Formula  Symmetry  Case  Method  Remark  Result
PbHgTe2  No. 166  pressure: 4 GPa  optB88-vdW  -  DOS near E_F (about ±0.2 eV) 0.355 states/eV per atom; mean Fermi velocity ⟨v_F⟩ 7.159 10⁵ m/s
body-centered cubic Ag  -  -  vdW-DF-cx  doubtful  DOS near E_F (about ±0.2 eV) 0.277 states/eV per atom
PbSnBi2  No. 156  -  MS2  -  DOS near E_F (about ±0.2 eV) 0.297 states/eV per atom
Ti3PtSi4  No. 6  +3% (001) biaxial strain  DFT-PBEsol  -  DOS near E_F (about ±0.2 eV) 0.713 states/eV per atom; elastic strain energy 14.00 meV/atom; average in-plane normal stress (+ tensile, − compressive) 4.795 GPa